Simulation summary

Compound, Symmetry, Functional, V/N [Å^3/atom]
Ge4SSeTe2, Pm, rev-vdW-DF2, 25.2
NaBaTiBiO6, F-43m, DFT-PBEsol, 13.4